Simulation summary

compound, case, functional, remark, result
amorphous ternary oxide containing indium and zinc in a mole ratio of 5 to 1, "O atom (bonded to 4 In at 2.10 to 2.41 Å), pristine structure from quench run 7", LAK on r2SCAN geometries, "such values missed their lab check; a learned potential made the glass; the sign means little, as η is near 1", quadrupole coupling C_Q of ¹⁷O 2.95 MHz
amorphous ternary oxide containing gallium and zinc in a mole ratio of 1 to 1, "O atom (bonded to 1 Ga and 2 Zn; 2.56 Å from the defect) at an O vacancy (charge +2; the missing O was bonded to 2 Ga and 1 Zn; nearest metals Zn at 1.5 Å, Ga at 2.1 Å, Ga at 2.9 Å, Zn at 3.1 Å and Ga at 3.3 Å)", DFT-r2SCAN, such values missed their lab check; a learned potential made the glass; includes a lasting rearrangement of the glass, quadrupole coupling C_Q of ¹⁷O 3.70 MHz; field-gradient asymmetry η 0.45
amorphous In-Ga oxide (In:Ga = 3:1), "O atom (bonded to 3 In and 1 Ga; 3.42 Å from the defect) at an O vacancy (charge 0; the missing O was bonded to 4 In; nearest metals In at 1.8 Å, In at 2.0 Å, In at 2.4 Å, In at 2.6 Å and In at 3.3 Å)", DFT-r2SCAN, "such values missed their lab check; a learned potential made the glass; it may ionize in a larger cell; the sign means little, as η is near 1", quadrupole coupling C_Q of ¹⁷O 1.43 MHz; field-gradient asymmetry η 0.92
amorphous InGaZnO4 quenched at 3 K/ps, "O atom (bonded to 1 In, 1 Ga and 2 Zn; 2.93 Å from the defect) at an O vacancy (charge 0; the missing O was bonded to 1 In, 1 Ga and 1 Zn; nearest metals Ga at 1.6 Å, Zn at 1.6 Å, In at 1.9 Å, Ga at 3.5 Å and Ga at 3.6 Å)", DFT-r2SCAN, "such values missed their lab check; a learned potential made the glass; the sign means little, as η is near 1", quadrupole coupling C_Q of ¹⁷O 0.76 MHz; field-gradient asymmetry η 0.92
amorphous ternary oxide containing indium and gallium in a mole ratio of 2 to 1, "O atom (bonded to 2 In and 1 Ga at 1.95 to 2.13 Å), pristine structure from quench run 7", LAK on r2SCAN geometries, such values missed their lab check; a learned potential made the glass, quadrupole coupling C_Q of ¹⁷O 4.29 MHz
amorphous Ga2O3, "O atom (bonded to 3 Ga; 3.41 Å from the defect) at interstitial H (charge +1; as a hydroxyl; nearest metals Ga at 2.4 Å, Ga at 2.5 Å, Ga at 2.5 Å, Ga at 2.6 Å and Ga at 3.0 Å)", HSE06 on r2SCAN geometries, such values missed their lab check; a learned potential made the glass, quadrupole coupling C_Q of ¹⁷O 5.61 MHz
amorphous ternary oxide containing gallium and zinc in a mole ratio of 1 to 2, "O atom (bonded to 1 Ga and 3 Zn at 1.86 to 2.16 Å) (the lower in coupling of 2 such), pristine structure from quench run 4", r2SCAN with semicore states, such values missed their lab check; a learned potential made the glass, quadrupole coupling C_Q of ¹⁷O -3.49 MHz
amorphous In2O3, "O atom (bonded to 4 In at 2.20 to 2.31 Å), defect-free, quenched sample 6", LAK on r2SCAN geometries, such values missed their lab check; a learned potential made the glass, quadrupole coupling C_Q of ¹⁷O 1.86 MHz
amorphous ternary oxide containing indium and zinc in a mole ratio of 1 to 1, "O atom (bonded to 3 In and 1 Zn; 3.47 Å from the defect) at an O vacancy (charge 0; the missing O was bonded to 3 In and 1 Zn; nearest metals Zn at 1.6 Å, In at 2.0 Å, In at 2.0 Å, In at 2.9 Å and In at 3.1 Å)", LAK on r2SCAN geometries, such values missed their lab check; a learned potential made the glass, quadrupole coupling C_Q of ¹⁷O -2.31 MHz
amorphous phase of In-Ga-Zn-O with 1:1:4 cation stoichiometry, "O atom (bonded to 1 In, 1 Ga and 1 Zn; 2.59 Å from the defect) at interstitial H (charge -1; as H on metal; nearest metals In at 1.8 Å, In at 2.1 Å, Zn at 2.2 Å, Zn at 2.4 Å and Zn at 3.2 Å)", LAK on r2SCAN geometries, such values missed their lab check; a learned potential made the glass; usually not the lowest form at this charge, quadrupole coupling C_Q of ¹⁷O 3.50 MHz
amorphous phase of In-Ga-Zn-O with 3:2:1 cation stoichiometry, "O atom (bonded to 2 In and 1 Ga; 3.04 Å from the defect) at an O vacancy holding two H (charge 0; as two H on metals; the missing O was bonded to 2 In and 1 Ga; nearest metals Ga at 2.0 Å, In at 2.0 Å, In at 2.2 Å, Ga at 3.2 Å and Ga at 3.4 Å)", DFT-r2SCAN, such values missed their lab check; a learned potential made the glass, quadrupole coupling C_Q of ¹⁷O 4.50 MHz; field-gradient asymmetry η 0.56
amorphous ternary oxide containing indium and zinc in a mole ratio of 1 to 2, "O atom (bonded to 2 In and 1 Zn; 3.77 Å from the defect) at an O vacancy with two H 4.3 Å away (charge 0; as two H on metals; the missing O was bonded to 4 In; the metals nearest to the vacant site are In at 2.2 Å, In at 2.7 Å, In at 2.7 Å, In at 2.9 Å and Zn at 3.0 Å)", LAK on r2SCAN geometries, such values missed their lab check; a learned potential made the glass; includes a lasting rearrangement of the glass, quadrupole coupling C_Q of ¹⁷O 3.68 MHz